monoclinic Zn2MnTa2O8 (C2/c), (100)-oriented surface, Zn-terminated, with O beneath
functional: r2SCAN+U
surface energy γ: 0.74 J m-2

monoclinic Ni3P2 (C2/m), (100)-oriented surface, terminated by half a layer of Ni, with P beneath
functional: r2SCAN meta-GGA
surface energy γ: 1.39 J m-2

zincblende GaSb, (100)-oriented surface, terminated by half a layer of Ga, with Sb beneath
functional: r2SCAN+rVV10
surface energy γ: 0.88 J m-2

tetragonal Ba4Sn3O10 (I4/mmm), (001)-oriented surface, O-terminated, with Ba beneath
functional: r2SCAN meta-GGA
surface energy γ: 0.53 J m-2

Sr6BiFe(BO3)6 (R-3), (31-42) surface, ending in 2 O over O
functional: r2SCAN+U
surface energy γ: 1.14 J m-2

hexagonal LaIr5 (P6/mmm), (0001)-oriented surface, terminated by half a layer of LaIr2, with 3 Ir beneath
functional: r2SCAN meta-GGA
surface energy γ: 2.33 J m-2

rhombohedral Ca3N2 (R-3c), (0001)-oriented surface, N-terminated, with 3 Ca beneath
functional: r2SCAN meta-GGA
surface energy γ: 0.86 J m-2

Ni2NbAl (Fm-3m), (100) surface, ending in half a plane of Ni over NbAl
functional: r2SCAN meta-GGA
surface energy γ: 2.68 J m-2

orthorhombic Li2CdSiO4 (Pmn2_1), (010)-oriented surface, Li2O2-terminated, with O beneath
functional: r2SCAN meta-GGA
surface energy γ: 0.56 J m-2

cubic Pd2ZrSn (Fm-3m), (111)-oriented surface, terminated by half a layer of Sn, with Pd beneath
functional: r2SCAN meta-GGA
surface energy γ: 1.43 J m-2

tetragonal MnPd6In (P4/mmm), (112)-oriented surface, MnPd6In-terminated, with MnPd6In beneath
functional: r2SCAN meta-GGA
surface energy γ: 1.37 J m-2

triclinic BaMoF6 (P-1), (10-1)-oriented surface, F-terminated, with F, F and BaMo beneath
functional: r2SCAN+U
surface energy γ: 0.26 J m-2

zircon-type TmPO4, (101)-oriented surface, Tm-terminated, with 2 O beneath
functional: r2SCAN meta-GGA
surface energy γ: 1.37 J m-2

orthorhombic Y3Si2O8Cl (Pnma), (010)-oriented surface, O-terminated, with YO beneath
functional: r2SCAN meta-GGA
surface energy γ: 1.05 J m-2

L12 ScIr3, (111)-oriented surface, ScIr3-terminated, with ScIr3 beneath
functional: r2SCAN meta-GGA
surface energy γ: 2.21 J m-2

E-Mg3Cr2Al18, (110)-oriented surface, terminated by half a layer of MgCr, with 2 Al beneath
functional: r2SCAN meta-GGA
surface energy γ: 1.22 J m-2

tetragonal Ti4MoC4 (I4/m), (101)-oriented surface, Ti-terminated, with C and Ti beneath
functional: r2SCAN meta-GGA
surface energy γ: 2.66 J m-2

Ti2Mo2Ru (I4/mmm), (101) surface, ending in Ti over Mo
functional: r2SCAN meta-GGA
surface energy γ: 3.22 J m-2

filled skutterudite UFe4P12, (110)-oriented surface, terminated by half a layer of Fe2P2, with 2 P beneath
functional: r2SCAN meta-GGA
surface energy γ: 1.69 J m-2

trigonal Cs2CeCl6 (P-3m1), (10-10)-oriented surface, CsCl-terminated, with 2 Cl beneath
functional: r2SCAN+rVV10
surface energy γ: 0.20 J m-2

CaZr4(PO4)6 (R-3), (0001) surface, ending in Zr over 3 O
functional: r2SCAN meta-GGA
surface energy γ: 0.92 J m-2

triclinic SrCaCu(PO4)2 (P-1), (01-1)-oriented surface, O-terminated, with O and CuO2 beneath
functional: r2SCAN meta-GGA
surface energy γ: 0.57 J m-2

tetragonal K3ZnH5 (I4/mcm), (110)-oriented surface, terminated by half a layer of K2H2, with K beneath
functional: r2SCAN meta-GGA
surface energy γ: 0.41 J m-2

rhombohedral Sc2BiSe (R-3m), (0001)-oriented surface, terminated by half a layer of Se, with Sc beneath
functional: r2SCAN meta-GGA
surface energy γ: 1.05 J m-2

C5A3 (Ca5Al6O14), (010)-oriented surface, terminated by 2 O (out of CaO2), with half a layer of Al2O2, Ca (out of CaO2) and 2 O beneath
functional: r2SCAN meta-GGA
surface energy γ: 1.50 J m-2

monoclinic Na2CN2 (C2/m), (010)-oriented surface, Na2CN2-terminated, with Na2CN2 beneath
functional: r2SCAN meta-GGA
surface energy γ: 0.35 J m-2

tetragonal Ti4NbC4 (I4/m), (001)-oriented surface, Ti4NbC4-terminated, with Ti4NbC4 beneath
functional: r2SCAN meta-GGA
surface energy γ: 1.85 J m-2

orthorhombic TbNiAl2 (Cmcm), (001)-oriented surface, Al-terminated, with TbNi beneath
functional: r2SCAN meta-GGA
surface energy γ: 1.84 J m-2

triclinic C3H9AsN6O4 (P-1), (1-11)-oriented surface, H-terminated, with O beneath
functional: r2SCAN+rVV10
surface energy γ: 0.18 J m-2

tetragonal Nb4CuSi (P4/mcc), (100)-oriented surface, terminated by half a layer of Cu, with Nb beneath
functional: r2SCAN meta-GGA
surface energy γ: 2.46 J m-2

monoclinic AgInO(SO4) (C2/c), (100)-oriented surface, O-terminated, with O and AgInOS beneath
functional: r2SCAN meta-GGA
surface energy γ: 0.26 J m-2

α-Cu(IO3)2, (10-1)-oriented surface, terminated by O (out of IO), with O, I (out of IO) and IO beneath
functional: r2SCAN meta-GGA
surface energy γ: 0.35 J m-2